| Crystal | Symmetry | Case | Functional | Remark | Work function φ [eV] | experiment |
|---|---|---|---|---|---|---|
| BiSb2GaSe6 | - | Cd substituting for Ga in a sheet, 1 in 4 | HISS | doubtful | 6.08 | - |
| Sc₃TeSe(010) | P2₁/m | 7.8 Å slab | HSE06 | - | 3.41 | - |
| intermetallic CrRh₂Co(100) | I4/mmm | 5.6 Å slab | r2SCAN | - | 4.71 | - |
| scandium molybdenum carbide (Sc₂Mo₂C₃) | C2/m | (001)-oriented surface, 15.5 Å slab | r2SCAN | - | 3.97 | - |
| Ag₂Te₂Se(100) | C2/m | 13.8 Å slab | HSE06 | - | 5.27 | - |
| barium palladium phosphide (BaPdP) | P6̄m2 | (112̄0)-oriented surface, 4.2 Å slab | optPBE-vdW | - | 2.96 | - |
| Ca3Ga4Si2 | - | (110) film, about 8 Å thick (on the ordered crystal's own axes), with Sr for the outermost Ca | PBEsol | - | 3.64 | - |
| CoCu4Al5 | C2/m | (100) surface, 20.0 Å film | r2SCAN | - | 4.15 | - |
| intermetallic CoNiCuAl₃(110) | P4mm | 6.1 Å slab | SOGGA | - | 4.77 | - |
| WRu3 | I4/mmm | (100) surface, 9.5 Å film | AM05 | - | 4.31 | - |
| In (indium metal) | P4₁32 | (001)-oriented surface, 4.0 Å slab | r²SCAN+rVV10 | - | 4.22 | In (tetragonal, In type, I4/mmm): work function 4.08 eV |
| Co₂Se₃ (dicobalt triselenide) | - | (0001) thin film, thickness t ≈ 10 Å | OFR2 | doubtful: the cells may differ in a second way, such as a distortion that only some of them made, so their differences needn't come from the stated change | 4.71 | - |
| titanium vanadium silicide (Ti₂V₃Si₄) | P2₁/c | (010)-oriented surface, 9.6 Å slab | HSE06 | - | 3.73 | - |
| intermetallic Zr₃RuZn₂(101̄0) | P3̄m1 | 4.0 Å slab | PBEsol | - | 3.85 | - |
| yttrium aluminum silicide (YAlSi) | - | (110) thin film, film thickness ~7 Å, plane indexed on the ordered lattice, Ga replacing the outermost Al atoms | HSE06 | - | 3.91 | - |
| intermetallic RhPdZnAl(110) | P4mm | 10.7 Å slab | BLYP | - | 4.25 | - |
| intermetallic Y₆FeSn₂(101̄0) | P6̄2m | 7.0 Å slab | r2SCAN | - | 3.25 | - |
| Mg₂Si (dimagnesium silicide) | Pnma | (010)-oriented surface, 10.4 Å slab | vdW-DF2 | - | 4.19 | - |
| intermetallic Zr₂TiRh₃(001) | Immm | 14.6 Å slab | r2SCAN | - | 3.88 | - |
| intermetallic Sr₃CaZn₂(110) | P4/mmm | 10.9 Å slab | vdW-DF3-opt1 | - | 2.89 | - |
| intermetallic Sc₃RuPt₂(101̄0) | P3̄m1 | 7.9 Å slab | GAM | - | 3.43 | - |
| cadmium bismuth antimonide (CdBiSb) | P3m1 | (112̄0)-oriented surface, 10.6 Å slab | LDA | - | 4.56 | - |
| IrB (iridium monoboride) | - | (112̄0) thin film, thickness of about 14 Å, with substitution of the outermost Ir by Ni | PBEsol | - | 5.22 | - |
| intermetallic Ag₃ZnAl₆(101̄0) | P3̄m1 | 10.2 Å slab | vdW-DF2 | - | 4.09 | - |
| scandium silver arsenide (ScAgAs₂) | - | (101) thin film, film thickness ~11 Å, plane indexed on the ordered lattice, Pd replacing the outermost Ag atoms | vdW-DF-C09 | - | 3.63 | - |
| TiAu4 | I4/m | (101) surface, 6.7 Å film | r2SCAN | - | 5.00 | - |
| intermetallic Ir₂CoNi(100) | I4̄m2 | 7.2 Å slab | HSE06 | doubtful | 4.90 | - |
| SrRhSn | P4/nmm | (100) surface, 9.0 Å film | r²SCAN+SOC | - | 3.10 | - |
| intermetallic CaAuZn₃(100) | I4mm | 6.1 Å slab | WC | doubtful | 3.04 | - |
| magnesium titanium oxide (MgTi₄O₈) | F4̄3m | (001)-oriented surface, 8.4 Å slab | LDA | - | 3.76 | - |
| Au2Zn3 | Fdd2 | (100) surface, 9.2 Å film | PBEsol | - | 4.77 | - |
| Ag4Cu | I4/m | (100) surface, 9.5 Å film | HSE12 | doubtful | 3.91 | - |